Computed values

IrPd3 (I4/mmm) by LDA+SOC (remark: doubtful: it includes the strain energy of another functional's geometry) => formation energy 0.1 eV/atom
Li2TaBiO6 (R3) by TM => formation energy -2.0 eV/atom
Bi3SbSe2Te4 (R3m) by PET-OMat-S+D3(BJ) (machine-learned potential) => formation energy -0.2 eV/atom
PtAg4Sn (C2/m) by PET-OMat-S (machine-learned potential) => formation energy -0.1 eV/atom